{"compound": "ZrTaIr2", "space_group": "Pmma", "method": "r²SCAN", "ρλ along the worst axis [×10⁻¹⁶ Ω m²]": 17.9}